DFT results

MgAg9Zn2 (P4/mmm) by r²SCAN => bulk modulus 98 GPa
NpLiBr6 (R-3) by r²SCAN+U => mean Bader basin volume (Li) 4.1 Å³, mean Bader basin volume (Np) 18.6 Å³, mean Bader basin volume (Br) 38.2 Å³
HoTlGeCl6 (P312) by r²SCAN+rVV10 shifted to the HSE06 gap (remark: 4f levels left out) => onset of direct absorption at 1 per μm 4.79 eV, calculated onset above band gap 0.22 eV, onset of direct absorption at 10 per μm 4.83 eV, direct absorption at 589 nm 0.00 per μm, efficiency of an ideal solar cell 0.5 μm thick by direct absorption 0.0 %
ZnMgEuN2 (P3m1) by r²SCAN => volume 13.4 Å³/atom
CuCe2TlS4 (Cmcm) by r²SCAN => electron mass (along a) 0.64 m_e, electron mass (along b) 1.3 m_e
AlPo (P6_3/mmc) by HSE06 => calculated band gap 1.13 eV
CoCaBaF6 (P-31c) by r²SCAN+U => volume 17.1 Å³/atom
CaSiCl (R-3m) by HSE06 => calculated band gap 0.49 eV
BaSr4Mg5 (P4/mmm) by r²SCAN => energy of formation -0.05 eV/atom
LuLa2Se3 (P-3m1) by r²SCAN+rVV10 => colour CIELAB (L*) 65, colour CIELAB (a*) 8, colour CIELAB (b*) 22, colour CIELAB (C*) 23
GaIr4La2Ge3 (P-4m2) by r²SCAN => permittivity at 633 nm (ε1) 2.4, permittivity at 633 nm (ε2) 16
Mn2LiS4 (P2/m) by r²SCAN => energy of formation -0.98 eV/atom
BaSc4In5 (P4/mmm) by r²SCAN => states at the Fermi level 0.63 per eV per atom
Co3(C2O4)(SeO3)2 (C2/m) by r²SCAN+U => bulk over shear modulus 2.52, longitudinal sound speed 5.19 km/s, transverse sound speed 2.64 km/s, mean sound speed 2.96 km/s, Debye temperature 382 K, minimum lattice thermal conductivity 1.1 W/(m K)
Hf4MnN2 (Cmcm) by r²SCAN => states at the Fermi level per eV per atom of its element (Hf 5d) 0.41, states at the Fermi level per eV per atom of its element (Mn 3d) 0.68, states at the Fermi level per eV per atom of its element (N 2p) 0.053
In3Pd2Mg (Cmcm) by r²SCAN => elastic constant (C44) 46.3 GPa, elastic constant (C55) 25.4 GPa, elastic constant (C66) 52.2 GPa
Ca4ErO(BO3)3 (Cm) by r²SCAN => hole mass (along b) 2.9 m_e, hole mass (at 15° from [101]) 3.3 m_e, hole mass (at 29° from [10−1]) 30 m_e
Al2O3 (P1) by r²SCAN => mean Bader charge (Al) 2.58 e, mean Bader charge (O) -1.72 e
GaPt9Ti2 (P4/mmm) by r²SCAN => energy of formation -0.80 eV/atom
Zn2CdK2S4 (C2/m) by r²SCAN + SOC => valence spin splitting 0.00 meV, valence spin splitting coefficient α 0.00 eV Å, conduction spin splitting 0.00 meV, conduction spin splitting coefficient α 0.00 eV Å
Mn3FeP4O16 (Pm) by r²SCAN+U => nearest neighbours (P–O) 1.51 Å, nearest neighbours (Mn–O) 1.85 Å, nearest neighbours (Fe–O) 1.92 Å
SrIn2Bi2 (P63/mmc) by r²SCAN+rVV10 => calculated band gap 0.00 eV
C9H5BrO2 (P21) by r²SCAN+rVV10 shifted to the HSE06 gap => refractive index at long wavelengths 1.89, electronic permittivity 3.58, refractive index at 589 nm 1.96, birefringence at long wavelengths 0.338, birefringence at 589 nm 0.381, Abbe number 17
MnSr4As4 (P4_2/nmc) by r²SCAN+rVV10 => mean Bader basin volume (Sr) 20.7 Å³, mean Bader basin volume (Mn) 13.2 Å³, mean Bader basin volume (As) 41.1 Å³